DFT (r2SCAN) run on Mn4BiSb3 [Pmm2, No. 25] finished: energy of formation = -0.2 eV/atom
DFT (r2SCAN) run on HfPt5Zn2 [I4/mmm, No. 139] finished: energy of formation = -0.9 eV/atom
DFT (r2SCAN) run on BaSrTaN3 [C2/c, No. 15] finished: energy of formation = -1.3 eV/atom
r2SCAN+rVV10 run on RaPdCl6 [R-3m] finished: energy of formation = -1.5 eV/atom